Simulation summary

beta-silicon nitride, Sr dopant on a Si site / DD-RSH-CAM (remark: this charge state isn't settled) / distance from the Sr atom to its nearest neighbour, N (charge +4): 2.40 Å / displacement of the Sr atom from the lattice site (charge +4): 2.57 Å / distance from the Sr atom to its nearest neighbour, N (charge +3): 2.38 Å / displacement of the Sr atom from the lattice site (charge +3): 2.49 Å / distance from the Sr atom to its nearest neighbour, N (charge -1): 2.33 Å / displacement of the Sr atom from the lattice site (charge -1): 2.23 Å